Simulation summary

Compound, Case, Theory, Remark, "Zn 2p3/2 core-level binding energy (CLBE, from the surface's pre-adsorption vacuum level, aligned to one measured peak) [eV]"
hydroxylated wurtzite ZnO(0001) with a bridging OH density of 5.6 × 10¹⁴ cm⁻², "surface Zn atom (bonded to H and 3 O; 1.4 Å below the adsorbate-free surface's top heavy atom) beside intact adsorbed trisilylamine, areal coverage of 0.92 per square nanometer", r2SCAN ΔSCF on r2SCAN+rVV10 geometries, "its lab check passed, but had no case like this; the slab has an unscreened polarization field; the slab's own field lowers the top's lines by roughly 0.2 eV against the substrate's; its calibration, in a metal, may not carry over; at best metastable, as a reacted form is lower; a bond of the surface opens", 1024.43